crystal  space group  theory  incompressibility [GPa]
KYS$_{2}$  R$\bar{3}$m  r2SCAN+rVV10  49
RuW$_{2}$O$_{6}$  P4$_{2}$/mnm  DFT (r2SCAN)  291
K$_{2}$ZrSnTe$_{4}$  P2/c  r2SCAN+rVV10  31
Zn$_{2}$InAsTe$_{2}$  Imm2  r2SCAN+rVV10  54
Na15CuSi16O16N16  P1  DFT (r2SCAN)  108
Fe7Cu4Si3  Cmmm  DFT (r2SCAN)  183
Rb$_{6}$BaBi$_{4}$Hf$_{4}$O$_{18}$  P2/m  DFT (r2SCAN)  48
Cd$_{3}$SnSF$_{6}$  R3m  DFT (r2SCAN)  93
W5Os2Ir5  P2/m  DFT (r2SCAN)  369
Mg$_{7}$Nb$_{18}$O$_{36}$  Pm  DFT (r2SCAN)  139
Cs$_{4}$AsSe$_{4}$  P$\bar{1}$  r2SCAN+rVV10  14
Pt$_{3}$Ga$_{2}$Si$_{4}$  P4/mbm  DFT (r2SCAN)  157
ScGa$_{3}$  I4/mmm  DFT (r2SCAN)  85
VCu$_{7}$P$_{4}$  P$\bar{4}$3m  DFT (r2SCAN)  135
Sc$_{4}$GaTe$_{3}$  P2/c  DFT (r2SCAN)  64
ThZr$_{2}$Te  P4$_{2}$/n  DFT (r2SCAN)  93
WBe3  P-3m1  DFT (r2SCAN)  192
HfPt$_{5}$Zn$_{2}$  I4/mmm  DFT (r2SCAN)  219
Co$_{7}$Al$_{22}$O$_{40}$  C2  DFT (r2SCAN)  200
Ag$_{2}$MgHfO$_{4}$  P2/m  DFT (r2SCAN)  127
CrWO$_{6}$  C2/m  r2SCAN+rVV10  41
BaOs$_{4}$Al$_{4}$  P4/nmm  DFT (r2SCAN)  65
Be2GaVN4  I-42m  DFT (r2SCAN)  202
Mo$_{2}$B$_{9}$P$_{13}$  R3m  DFT (r2SCAN)  164